{"formula": "triclinic RbAlBr5Cl", "sg": "P1", "xc": "PBEsol", "transverse speed of sound in a polycrystal [km/s]": 0.912, "elastic Debye temperature [K]": 90.78}